r2SCAN gives SrSn2Se5 [Pna2_1, No. 33] a theoretical smallest direct band-gap energy Eg,dir of 0.61 eV.

r2SCAN predicts that La2AlWN5 [Ima2, No. 46] has a theoretical smallest direct band-gap energy Eg,dir of 1.30 eV.

r2SCAN gives SrZnTe2 [I4/mcm] a theoretical smallest direct band-gap energy Eg,dir of 1.68 eV.

r2SCAN+U+rVV10 gives Cr3SbO6 [R-3, No. 148] a theoretical smallest direct band-gap energy Eg,dir of 2.56 eV.

HSE06+D3 gives Al2TiS4 [Pnma, No. 62] a theoretical smallest direct band-gap energy Eg,dir of 1.59 eV and a density of 2.99 g/cm³.

HSE06 gives CsCuGaAt5 [P3] a theoretical smallest direct band-gap energy Eg,dir of 1.85 eV.

r2SCAN predicts that YRhTiO5 [Pbam, No. 55] has a theoretical smallest direct band-gap energy Eg,dir of 0.69 eV.

HSE06 gives Cs3LiSr6Si16 [I-42d, No. 122] a theoretical smallest direct band-gap energy Eg,dir of 1.76 eV and a theoretical Eg (with SOC) of 1.74 eV.

HSE06 predicts that Sc3In3N2O2F20 [P1, No. 1] has a theoretical smallest direct band-gap energy Eg,dir of 5.43 eV.

HSE06 gives Sc2O2(SeO3) [P-1, No. 2] a theoretical smallest direct band-gap energy Eg,dir of 5.79 eV.

HSE06 predicts that Fe2VO5 [C2/c, No. 15] has a theoretical smallest direct band-gap energy Eg,dir of 1.50 eV, a density of 4.13 g/cm³ and a ΔE vs. competing phases of 56 meV/atom.

r2SCAN+U predicts that NaMoO2 [I41/amd] has a theoretical smallest direct band-gap energy Eg,dir of 3.24 eV.

r2SCAN+U gives Ca3MnAsF5 [P6_3mc, No. 186] a theoretical smallest direct band-gap energy Eg,dir of 1.98 eV.

HSE06 gives NaCd6Al5As4S8 [R3m] a theoretical smallest direct band-gap energy Eg,dir of 2.15 eV.

HSE06 gives titanium sesquioxide [Immm, No. 71] a theoretical smallest direct band-gap energy Eg,dir of 1.11 eV.

r2SCAN predicts that CoZr3S6 [Cm, No. 8] has a theoretical smallest direct band-gap energy Eg,dir of 0.34 eV and a theoretical Eg (with SOC) of 0.13 eV.